Ta vacancy in amorphous Ni50Ta50, mean over sites by DFT (r2SCAN) (remark: not checked against measurements; a learned potential made the glass; only 2 sites gave a value; sites were chosen for an easy hop of the host's atom) -> activation barrier for an adjacent Ta atom to fill the vacancy 0.20 eV
Ta vacancy in amorphous Ta4N5, mean over sites by RPBE on r²SCAN geometries (remark: not checked against measurements; a learned potential made the glass; sites were chosen for an easy hop of the host's atom) -> activation barrier for an adjacent Ta atom to fill the vacancy 0.95 eV
a vacancy of Ta in amorphous Ta75Si25, mean over sites by RPBE on r²SCAN geometries (remark: not checked against measurements; a learned potential made the glass; sites were chosen for an easy hop of the host's atom) -> activation barrier for an adjacent Ta atom to fill the vacancy 0.46 eV
Ta vacancy in amorphous Ta50Si20N30, mean over sites by PBEsol on r²SCAN geometries (remark: not checked against measurements; a learned potential made the glass; sites were chosen for an easy hop of the host's atom) -> activation barrier for an adjacent Ta atom to fill the vacancy 1.73 eV